Computed values

compound  space group  case  method  average electron effective mass [m_e]
rhombohedral AlLaO<sub>3</sub>  R-3c  +2.4% shear strain between [1-100] and [11-20]  PBEsol  0.63